At the LDA level, the neutral titanium vacancy (VTi) (site 4 of 5) in Zr₂Ti₆Si₇Ge [Cm, no. 8] (pure-element reservoirs, 32-atom supercell) (remark: doubtful: it includes the strain energy of another functional's geometry) shows a formation enthalpy of 3.6 eV.

According to r2SCAN, the neutral magnesium vacancy (VMg) (site 2 of 5) in Mg₁₅Si [P6̄m2, no. 187] (48-atom simulation cell, Si-rich chemical potentials) has a formation enthalpy of 0.9 eV.

According to PET-MAD-S 1.6 (machine-learned potential), a neutral Te interstitial in Hg2Zn5Te7 [R3m] (42-atom cell, from the pure elements) has a formation enthalpy of 2.1 eV.

According to LDA, the neutral tantalum vacancy (VTa) in HfTaAl₄ [F4̄3m, no. 216] (pure-element reservoirs, 24-atom supercell) (remark: doubtful: it includes the strain energy of another functional's geometry) has a formation enthalpy of 2.4 eV.

At the TM level, a neutral oxygen self-interstitial (Oᵢ) in cesium auride oxide [P6₃/mmc, no. 194] (pure-element reservoirs, 30-atom supercell) (remark: doubtful: it includes the strain energy of another functional's geometry) shows a formation enthalpy of -1.0 eV.

At the optB88-vdW level, the neutral bismuth vacancy (VBi) in BaCuBi [P6̄m2, no. 187] (pure-element reservoirs, 24-atom supercell) shows a formation enthalpy of 3.4 eV.

According to PBEsol, the neutral carbon vacancy (VC) (site 3 of 4) in ZrTi₅C₆ [P4/mmm, no. 123] (pure-element reservoirs, 48-atom supercell) has a formation enthalpy of 0.4 eV.

According to r2SCAN, a neutral Zr vacancy (site 1 of 3) in Zr5Cu3 [P4/mmm] (32-atom cell, Zr-rich) has a formation enthalpy of 2.0 eV.

According to r2SCAN, neutral indium on the gold site (InAu) in Na₃AuIn₂ [Fd3̄m, no. 227] (pure-element reservoirs, 24-atom supercell) has a formation enthalpy of 0.8 eV.

At the HSE06 level, a neutral S-on-W antisite in a sheet of WMoS3Se (36-atom cell, from the pure elements) shows a formation enthalpy of 6.7 eV.

At the MACE-MPA-0 (machine-learned potential) level, the neutral rhodium vacancy (VRh) in Nb₂Ir₉Rh [P4/mmm, no. 123] (pure-element reservoirs, 48-atom supercell) shows a formation enthalpy of 1.4 eV.

According to optPBE-vdW, a neutral Ca-on-Zn antisite in CaLaZn [I4mm] (27-atom cell, from the pure elements) (remark: doubtful: it includes the strain energy of another functional's geometry) has a formation enthalpy of 1.6 eV.